Within r²SCAN+rVV10, the etch step Cl(g) → Cl (on the site's own Si), with the surface's Si-Si (the named bond) parted (the first reaction of Cl• near the Si-Si back bond of (*Si)2SiCl2; once the site has reacted with 1 HCl) on Si(111), with one H on each top Si atom (1.15 nm² cell) (remark: this method missed its lab check on barriers; a barrierless path may exist; a structure isn't fully relaxed; another bond may react more easily; its electronic state is in doubt; semilocal DFT tends to lower or remove radicals' barriers; the etchant has already bound at the start; the path was followed in a higher electronic state; the saddle may be that of another motion) is found to have a transition-state energy relative to the initial state of the path of 0.27 eV.